First-principles data

When Si dangling-bond defect of the Si_2O≡Si type near the interface of HfO2 on Si(001) (0.6 Å into the Si from interface 2, the lower (001) face of Si against HfO2, total charge 0, reaction: among the atoms of Si• + HF, a step that breaks Hf-F and O-Hf and forms Si-F) is calculated with r2SCAN+rVV10 (remark: one path at one site in one model; a more direct path may be much lower; not checked against measurements), the saddle-point energy relative to the neutral dangling bond and HF at infinite separation is -0.31 eV.
We ran LC-ωPBE on threefold-coordinated Si with back bonds to one Ge, one O and one Si near the interface of HfO2/SiO2 on Si-strained Si0.5Ge0.5(001) (0.4 Å into the Si0.5Ge0.5 from interface 4, the lower (001) face of Si0.5Ge0.5 against SiO2, total charge 0, reaction: among the atoms of Si• + HF, a step that breaks Hf-F and forms Si-F) (remark: one path at one site in one model; a more direct path may be much lower; not checked against measurements) and found that its saddle-point energy relative to the neutral dangling bond and HF at infinite separation is -0.11 eV.
When a Ga dangling bond (two Sb and one O neighbours) near the interface of Al2O3 on Ga-terminated GaSb(001) (0.2 Å into the GaSb from interface 1, the upper cation-terminated (001) face of GaSb against Al2O3, total charge 0, reaction: Ga• + HF → Ga-F + H) is calculated with r2SCAN+rVV10 (remark: one path at one site in one model; the released atom ends up bonded, not free; an end point may not be fully relaxed; a higher saddle may be missing; more than one step, with one saddle converged; not checked against measurements), the saddle-point energy relative to the neutral dangling bond and HF at infinite separation is 0.40 eV.